DFT results

Calculations on the rhombohedral Ba₂Mg(BO₃)₂(011̄5) surface [R3̄m] (O termination above 2 O) with r2SCAN yield a specific surface energy of 0.68 J m-2.
With r2SCAN, we obtain for the (111̄) surface of stranskiite (CuZn₂(AsO₄)₂) (O termination above O and ZnO) a specific surface energy of 0.66 J m-2.
With r2SCAN+rVV10, we obtain for the monoclinic Ba₂TiS₄(001) surface [P2₁/m] (Ba termination above S) a specific surface energy of 0.55 J m-2.
Calculations on the orthorhombic AuV₂S₄(010) surface [Imm2] (half a plane of Au termination above 2 S) with r2SCAN yield a specific surface energy of 0.80 J m-2.
With r2SCAN, we obtain for the orthorhombic TmCd₃(001) surface [Cmcm] (TmCd₃ termination above TmCd₃) a specific surface energy of 0.93 J m-2.
Calculations on the orthorhombic Sr₂ScGeSe₅(100) surface [Cmc2₁] (half a plane of Sr₂ScGeSe₅ termination above Sr₂ScGeSe₅) with r2SCAN+rVV10 yield a specific surface energy of 0.71 J m-2.
Calculations on the tetragonal CaFePN(101) surface [P4/nmm] (Ca termination above Fe) with r2SCAN yield a specific surface energy of 1.60 J m-2.
Calculations on the (111) surface of Sc6Al2N [Fm-3m] (ending in Sc3Al over N) with r2SCAN yield a specific surface energy of 1.29 J m-2.
Calculations on the rhombohedral TiNb₃O₆(112̄0) surface [R3̄] (O termination above O (out of NbO₂), NbO (out of NbO₂) and NbO) with r2SCAN+U yield a specific surface energy of 1.20 J m-2.
With r2SCAN, we obtain for the (221) surface of Mo2IrB2 [Pnnm] (ending in B over Mo2B) a specific surface energy of 2.49 J m-2.
With r2SCAN, we obtain for the monoclinic ordered Mg₀.₈Zn₀.₂O(201) surface [C2/m] (half a plane of Zn termination above O) a specific surface energy of 1.44 J m-2.
Calculations on the tetragonal TaAgAu(101) surface [P4/nmm] (half a plane of Au termination above TaAg) with r2SCAN yield a specific surface energy of 1.68 J m-2.